First-principles data

Formula & Space group & System & Functional & Surface energy per unit area [J/m2] & measured \\
\hline
SrZnSbF & P4/nmm & (101) surface, ending in Sb over ZnF & r2SCAN meta-GGA & 0.6 & - \\
Ti$_{6}$Mo$_{2}$Zn (010) surface & C2/m & Ti$_{6}$Mo$_{2}$Zn termination above Ti$_{6}$Mo$_{2}$Zn & r2SCAN meta-GGA & 2.0 & - \\
CaNb$_{2}$O$_{4}$ (010) surface & Pbcm & Ca termination above 4 O & r2SCAN meta-GGA & 1.4 & - \\
titanium (001) surface & Cmcm & Ti termination above Ti & r2SCAN meta-GGA & 2.0 & Ti (phase not stated): mean surface energy = 1.69 J/m² (at melting point) \\
thallium metal (10$\bar{1}$0) surface & P6$_{3}$/mmc & Tl termination above Tl & r2SCAN meta-GGA & 0.4 & Tl (phase not stated): mean surface energy = 0.56 J/m² (553 K) \\
Mg$_{2}$Au (100) surface & Pnma & Mg termination above Mg and Au & r2SCAN meta-GGA & 0.9 & - \\
Co2(TeO3)F2 & Pnma & (010) surface, ending in F over Co & r2SCAN+U & 0.8 & - \\
Ti5Si2C3 & R-3m & (01-12) surface, ending in Si over Ti, Ti, C and TiC & r2SCAN meta-GGA & 2.0 & - \\
Mn2S3 & R-3 & (0001) surface, ending in half a plane of Mn over 3 S & r2SCAN meta-GGA & 0.5 & - \\
Ca$_{2}$LaAg$_{2}$Al$_{7}$ (01$\bar{1}$2) surface & R$\bar{3}$m & AgAl$_{2}$ termination above Ca & r2SCAN meta-GGA & 1.0 & - \\
Y$_{2}$Ti$_{3}$Si$_{4}$ (010) surface & P2$_{1}$/c & YTi termination above Si & r2SCAN meta-GGA & 2.0 & - \\
MgCdO$_{2}$ (01$\bar{1}$2) surface & R$\bar{3}$m & O termination above MgCd & r2SCAN meta-GGA & 1.9 & - \\
Sr$_{3}$AlHO$_{4}$ (101) surface & I4/mcm & half a layer of HO$_{2}$ termination above Sr, O, SrAl, O, Sr, HO$_{2}$ and Sr & r2SCAN meta-GGA & 0.9 & - \\
2H-BaNiO3 & P63/mmc & (20-21) surface, ending in half a plane of Ni over O & r2SCAN+U & 1.4 & - \\
indium orthovanadate (010) surface & Cmcm & half a layer of In termination above 2 O & r2SCAN meta-GGA & 0.9 & - \\
SrHfO3 & Pnma & (001) surface, ending in 2 O over O & r2SCAN meta-GGA & 1.4 & - \\
SrGd$_{2}$O$_{4}$ (001) surface & Pnma & O termination above O and Sr & r2SCAN meta-GGA & 0.9 & - \\
Cs2Zn(N3)4 & Pca21 & (100) surface, ending in half a plane of N over N & r2SCAN meta-GGA & 0.1 & - \\
perovskite TlCrO$_{3}$ (100) surface & - & 2 O termination above TlO & r2SCAN+U & 1.4 & - \\
MnPdGe (10$\bar{1}$0) surface & P$\bar{6}$2m & Mn termination above Ge & r2SCAN meta-GGA & 1.4 & - \\
Mg3BN3 & P4/mmm & (110) surface, ending in Mg3BN3 over Mg3BN3 & r2SCAN meta-GGA & 0.8 & - \\
Ta$_{9}$VO$_{25}$ (100) surface & I$\bar{4}$ & half a layer of O termination above TaO$_{2}$ & r2SCAN meta-GGA & 1.2 & - \\
AgAu3Zn2 & Cmmm & (110) surface, ending in half a plane of Ag over Au & r2SCAN meta-GGA & 0.9 & - \\
Ta$_{2}$CrB$_{2}$ (100) surface & P4/mbm & half a layer of Cr termination above B & r2SCAN meta-GGA & 4.0 & - \\
palladium(II) selenate (11$\bar{1}$) surface & C2/c & SeO$_{2}$ termination above O & r2SCAN meta-GGA & 0.5 & - \\
zinc orthoarsenate (010) surface & P2$_{1}$/c & half a layer of Zn termination above O & r2SCAN meta-GGA & 0.8 & - \\
Hf2Si & I4/mcm & (100) surface, ending in Hf over Si & r2SCAN meta-GGA & 2.8 & - \\
K2MoOCl5 & Pnma & (100) surface, ending in half a plane of O2Cl2 over Mo, 2 Cl, 2 K, Cl, 2 Cl, Cl, 2 K, 2 Cl, Mo and O2Cl2 & r2SCAN+rVV10 & 0.2 & - \\
Cd2Si2AsP3 & C2 & (001) surface, ending in half a plane of As over Cd & r2SCAN meta-GGA & 0.8 & - \\
La$_{6}$WO$_{12}$ (21$\bar{3}$4) surface & R$\bar{3}$ & 2 O termination above La$_{6}$WO$_{8}$ & r2SCAN meta-GGA & 0.9 & - \\
KPdPS4 & P42/mnm & (001) surface, ending in half a plane of K over S & r2SCAN+rVV10 & 0.2 & - \\
Y$_{5}$Rh$_{2}$In$_{4}$ (010) surface & Pbam & half a layer of Y termination above In & r2SCAN meta-GGA & 1.2 & - \\